MgReN3 (space group Cc) was studied in r²SCAN, where its formation energy equals -0.34 eV/atom.
BaMg2P2 (space group P-3m1) was studied in r²SCAN, where its formation energy equals -1.13 eV/atom.
Within r²SCAN+rVV10, ZrSnSiO6 (space group C2/m) is found to have a formation energy of -2.93 eV/atom.
Within r²SCAN, Fe2PdAg (space group P4/mmm) is found to have a formation energy of -0.08 eV/atom.
MgZrTe3 (space group R-3) was studied in r²SCAN+rVV10, where its formation energy equals -0.97 eV/atom.
Within r²SCAN+rVV10, PtO2(NO2)(NO3) (space group P312) is found to have a formation energy of -0.28 eV/atom.
Within r²SCAN+rVV10, Ag2TiSnO6 (space group P2/m) is found to have a formation energy of -1.65 eV/atom.
Within r²SCAN, MoNiP (space group P-62m) is found to have a formation energy of -0.58 eV/atom.